Simulation summary

1. second transition state in the aqueous cleavage of the Si-O bond of Si(OH)3-OH by HF2⁻, 2 further explicit waters, etchant at 1 mol/L, associative path; at this point: Si-O breaks and H transfer: B3LYP-D4/C-PCM Si-O distance (bond to the leaving group) 1.999 Å, magnitude of the imaginary frequency 79 cm-1
2. monoclinic ZnGaInO$_{4}$ (P2/m), pair made of Al substituting for Ga and a Zn-site vacancy, ordered-cation model, N↑ − N↓ equivalent to 1 μB at q = +1 and 0 μB at q = 0: HISS (remark: one charge is never the lowest (negative U); such barriers missed their lab check, and real ones can be far lower) classical capture barrier from the configuration-coordinate curves (electron capture at charge +1) 0.03 eV, Marcus capture barrier (electron capture at charge +1) 0.05 eV, Marcus capture barrier (hole capture at charge 0) 0.01 eV
3. α-cristobalite SiO2(101) with 4.9 single silanols per nm², reaction O-W(NtBu)2(NMe2)* + OH → O-W(NtBu)2(OH)* + NMe2 (ligand's substitution by a radical; following O-H* + W(NtBu)2(NMe2)2 → O-W(NtBu)2(NMe2)* + HNMe2; the grafted W is bonded to one O of the surface), 1.63 nm² cell: r²SCAN+rVV10 (remark: the surface has already gained unpaired spins) zero-point correction to the activation barrier (from the adsorbed state) -0.07 eV, zero-point correction to the adsorption energy before reaction 0.13 eV
4. Al(CH$_{3}$)$_{2}$F/NiAl(100) (Al-terminated): rev-vdW-DF2 (remark: this method missed its lab check on binding energies; some starts fell apart, so it may be short-lived) harmonic free energy of adsorption at 10 Pa (200 °C) -0.51 eV, harmonic free energy of adsorption at 10 Pa (300 °C) -0.25 eV, harmonic free energy of adsorption at 10 Pa (400 °C) 0.00 eV
5. substitutional N on an O site near the amorphous Al$_{2}$O$_{3}$/amorphous InGaZn$_{4}$O$_{7}$ interface, mixed Al/Zn coordination (2 Al, 2 Zn), 0.0 Å inside a-Al$_{2}$O$_{3}$ from interface 1: TASK (remark: one site in one model; a metastable level in HSE06; the glass itself may hold the carrier; includes a wider rearrangement of the stack; the same calculation in HSE06 missed its lab check) transition level above valence band of amorphous InGaZn4O7 (+2/-1) 0.63 eV
6. Dy2O3 (Ia-3), interstitial Ni, with the pure elements as reservoirs: DFT-HSE06 (remark: a lower state may be missing; a hybrid suits this metal reservoir poorly; the guest's 4f shell is frozen; not checked against measurements) formation energy with Fermi level in mid gap 1.80 eV, most stable charge with Fermi level in mid gap 2 e, formation energy with Fermi level at valence band top (charge +3) -3.81 eV, formation energy with Fermi level at valence band top (charge +2) -3.66 eV, formation energy with Fermi level at valence band top (charge +1) -0.91 eV, formation energy with Fermi level at valence band top (charge 0) 2.92 eV
7. rutile GeO2 (P42/mnm), W on Ge's site, charge +1, 1 unpaired electron, no free-carrier scattering, 1e20 defects/cm³: HSE06 (partly with r²SCAN force constants) + T-matrix and Boltzmann transport (remark: the same calculation in r2SCAN missed its lab check on dopants that give free carriers; leaves out scattering by the defect's spin or reorientation) mean phonon-defect scattering rate from the mass change alone (1.5 THz) 0.46 ns⁻¹, mean phonon-defect scattering rate from the mass change alone (2 THz) 1.8 ns⁻¹, mean phonon-defect scattering rate from the mass change alone (3 THz) 24 ns⁻¹, mean phonon-defect scattering rate from the mass change alone (4 THz) 130 ns⁻¹, mean phonon-defect scattering rate from the mass change alone (6 THz) 46 ns⁻¹, mean phonon-defect scattering rate from the mass change alone (8 THz) 31 ns⁻¹
8. cubic ZrC (Fm-3m), vacancy-mediated migration of Mn, on the Zr sublattice, in a pair with one Zr vacancy: RPBE on r²SCAN geometries magnetic moment of Mn (at the transition state) 1.89 μB
9. antiferrodistortive TiSrO$_{3}$, pair made of Mg substituting for Ti and H at an interstitial site, charge 0, spin 1/2, about C1 symmetry, nucleus: Ti with 6 O at 1.85 to 2.08 Å, 2.02 Å from the atom with the most spin: DFT-HSE06 (remark: this charge is never the stable one; some of the distortion may be the host's own) isotropic ⁴⁷Ti hyperfine coupling a 3.78 MHz, axial ⁴⁷Ti hyperfine coupling b (A∥ = a + 2b) -0.27 MHz, quadrupole coupling eQVzz/h of ⁴⁷Ti 13.3 MHz, field-gradient asymmetry η 0.56, net spin on the atom (in its Voronoi cell) -0.032 electrons, net s spin on the atom (in its PAW sphere) -0.002 electrons
10. monoclinic HfO2 (P21/c), Lu on Hf's site next to S on O's site, in its lowest form at each charge: DFT-r2SCAN (remark: not checked against measurements) relaxation volume (charge -1, Fermi level at the valence band top) 7.9 Å³, relaxation volume (charge -1, Fermi level at the conduction band bottom) 7.0 Å³, slope of the formation energy with tensile biaxial strain in the (001) plane (charge -1, Fermi level at the valence band top) -389 meV/%, slope of the formation energy with tensile strain under uniaxial stress along [100] (charge -1, Fermi level at the valence band top) -70 meV/%
11. diamond cubic Si (Fd-3m), pair made of substitutional S and substitutional Te, +1 charge state, symmetry close to C3v: DFT-r2SCAN mean distance from S to 3 Si neighbours (for the defect's S, 64-site cell, one k-point) 2.295 Å, net spin moment 1 μB
12. 2H-AlN, pair made of Mg substituting for Al and S substituting for N, charge +1, spin 1/2, about Cs symmetry, nucleus: Mg with 4 N at 1.97 to 2.41 Å and 1 S at 2.35 Å, part of the defect, 2.12 Å from the atom with the most spin: DFT-HSE06 (remark: the isotropic part lacks core polarization) isotropic ²⁵Mg hyperfine coupling a 2.25 MHz, axial ²⁵Mg hyperfine coupling b (A∥ = a + 2b) -2.06 MHz
13. WSe2, recoiling Se atom, 2H polytype, bonded to 3 W, 168-atom cell at 0 K, at r2SCAN+rVV10's lattice, kicked about 3° off [11-20], 47° from pointing at a bonded neighbour, on a line that passes 0.2 Å from the Se atom 3.3 Å ahead: r²SCAN molecular dynamics farthest excursion of the struck atom (after a recoil of 6.91 eV) 1.25 Å, farthest excursion of the struck atom (after a recoil of 9.95 eV) 1.59 Å, farthest excursion of the struck atom (after a recoil of 14.3 eV) 2.39 Å, farthest excursion of the struck atom (after a recoil of 17.2 eV) 2.63 Å, farthest excursion of the struck atom (after a recoil of 20.6 eV) 2.77 Å, farthest excursion of the struck atom (after a recoil of 24.8 eV) 2.88 Å
14. W(110) with a terrace F coverage of 0.9 nm⁻², etch step *WOF2 + *F → WOF3(g) (the W is an adatom, and takes F from the terrace), 1.13 nm^2 surface supercell: r²SCAN+rVV10 (remark: not checked against measurements) reaction energy (to the adsorbed products, before desorption) 0.37 eV, reaction energy (to the adsorbed product in its lowest form found) -0.11 eV
15. wurtzite ZnO (P6$_{3}$mc), pair made of N substituting for O and a Zn-site vacancy, total spin moment of 1 μB in the 0 charge state and 2 μB in the -1 charge state, with a metastable structure in the 0 charge state: DD-r²SCAN (remark: one charge is never the lowest (negative U); may be a broken-symmetry spin state; the carrier's state changes on the way, so the curve is extrapolated; the carrier changes its orbital on the way; from an extrapolated curve; such barriers missed their lab check, and real ones can be far lower) classical capture barrier from the configuration-coordinate curves (electron capture at charge 0) 0.28 eV
16. reaction of adsorbed Hf(CH$_{3}$) with adsorbed H to give adsorbed Hf and adsorbed CH$_{4}$ on the Hf/N-terminated (100) surface of HfN: harmonic transition-state theory on r²SCAN+rVV10//rev-vdW-DF2 (remark: the same calculation in rev-vdW-DF2 missed its lab check on barriers; the saddle is only one stage's, and another may be higher; DFT didn't follow the whole path) log10 of the backward rate constant in s⁻¹ (300 °C, per site at unit coverages) 11.3
17. insertion reaction Nb(CH$_{3}$)$_{3}$Cl$_{2}$ + SiCl$_{2}$ → Nb(SiCl$_{2}$CH$_{3}$)(CH$_{3}$)$_{2}$Cl$_{2}$ in the gas phase: ωB97M-V//ωB97X-D3(BJ) Eckart tunneling factor at the highest transition state (100 °C) 1, Eckart tunneling factor at the highest transition state (200 °C) 1, Eckart tunneling factor at the highest transition state (300 °C) 1, Eckart tunneling factor at the highest transition state (400 °C) 1
18. Mg diffusion along the Σ11 (113)[1-10] symmetric tilt grain boundary in fcc Cu: RPBE (remark: the same calculation in r2SCAN missed its lab check) segregation energy from its most stable site in bulk Cu (negative if bound) -0.20 eV
19. Al vacancy near the interface of SiO$_{2}$ on the polar faces of Al$_{0.25}$Ga$_{0.75}$N, 1.4 Å deep in Al$_{0.25}$Ga$_{0.75}$N from interface 2, the N-polar (000-1) face of Al$_{0.25}$Ga$_{0.75}$N in contact with SiO$_{2}$, 4-fold N coordinated: HISS (remark: one site in one model; the defect moves or rebonds away from this site; includes a wider rearrangement of the stack; the same calculation in HSE06 missed its lab check) transition level above valence band of Al0.25Ga0.75N (+4/+3) 0.03 eV, transition level above valence band of Al0.25Ga0.75N (+1/0) 2.13 eV, transition level above valence band of Al0.25Ga0.75N (0/-1) 2.17 eV
20. non-crystalline In-Zn oxide of metal composition In:Zn = 1:5, O atom (bonded to 5 Zn; to 4 Zn without the defect; 3.60 Å from the defect) at interstitial H (charge -1; as a hydroxyl; nearest metals Zn at 2.5 Å, Zn at 2.5 Å, Zn at 2.5 Å, Zn at 2.6 Å and Zn at 3.1 Å): LAK on r²SCAN geometries (remark: such values missed their lab check; a learned potential made the glass; it may ionize in a larger cell; metals trap two of the electrons, and in HSE06 such forms are almost never as stable as charge +1) quadrupole coupling C_Q of ¹⁷O 2.49 MHz
21. fluorinated α-Al2O3(0001), with 10.2 F per nm², ligand transfer F* + AlCl(CH3)2 → CH3* + AlFCl(CH3), which hands CH3 to a top Al atom (originally bonded to 2 O and 2 F), 1.37 nm² cell: RPBE//r²SCAN+rVV10 (remark: not checked against measurements; the starting site has a lower form) energy of the most strongly bound state found (relative to the separated reactants) -1.18 eV, reaction energy (from the most strongly bound state found to the separated products) 0.95 eV
22. ZrHfO$_{4}$ (Pc), Co substituting for Hf, polar orthorhombic phase, Hf and Zr in alternate (001) planes, charge -1, spin 2, about C1 symmetry, nucleus: O with 1 Co at 2.01 Å, 1 Hf at 2.02 Å and 1 Zr at 2.13 Å, 2.01 Å from the atom with the most spin: DFT-HSE06 net p spin on the atom (in its PAW sphere) 0.102 electrons
23. monolayer SnSiSeTe adopting the SnS structure, with Si and Te located above Sn and Se, relaxed from a polar start: PBEsol with spin-orbit coupling (remark: not checked against measurements; another form is lower than the polar one) valence band maximum relative to the vacuum above (at 0.80 of the way from Γ to X) -4.088 eV, conduction band minimum relative to the vacuum above (at 0.11 of the way from Y to S) -3.854 eV
24. GeH(SiH$_{3}$)(OH)-SiH$_{3}$ Ge-Si bond oxidation by peracetic acid (PAA) with HF in water, cluster model of SiGe, 3 additional explicit water molecules, 1 M preassociated etchant, stepwise oxidation: ωB97M-V/SMD//B3LYP-D4 (remark: this method missed its lab check; the change with temperature is unreliable; ωB97M-V's barriers for Ge and SiGe are far above those from measured etch rates) Gibbs energy barrier at 80 °C (largest rise from the reactants or any minimum reached first) 92.2 kJ/mol, log10 of the Eyring rate per bond in s⁻¹ (80 °C, 1 mol/L of preassociated etchant) -0.8